Computed values

Q: What does r2SCAN+rVV10 give for the band of the bend of SiH bonded to Ge and two Si (the lower in wavenumber of 2 such; one mode per cell) at the reacting site before the step H* + Cl* → HCl(g) (at the two atoms of one dimer (Si-H and Ge-Cl)) on (001)-oriented silicon (2×1 surface, bare apart from the active site) (2.4 nm² cell)?
A: The harmonic wavenumber is 587 cm-1 and the harmonic wavenumber with D in place of H is 439 cm-1.

Task: estimate the DFT-PBEsol result for the band of the bend of NH bonded to Hf and Si (one mode per cell) at the reacting site after the step N-H* + HfCl4 → N-HfCl3* + HCl on α-cristobalite SiO2(101) with 4.9 NH2 per nm² (1.6 nm² cell) (remark: such values missed their lab check in r2SCAN+rVV10; one of several forms of this termination; the product may have lower forms).
Answer: harmonic wavenumber 1075 cm-1